| Crystal | System | Method | Remark | Integrated IR absorption intensity per cell, polarised along the surface normal [km/mol] |
|---|---|---|---|---|
| SiO2(101) (α-cristobalite, 4.9 single silanols/nm²) | band of the O-H stretch of weakly hydrogen-bonded OH bonded to Si (one mode per cell) at the reacting site before the step O-SiMe3* + SiH2(NEt2)2 → O-SiH2(NEt2)* + SiMe3(NEt2) (earlier: SiMe3(NMe2) binds at O-H and loses NMe2 as HNMe2), 1.6 nm² cell | rev-vdW-DF2 | not checked against measurements | 16 |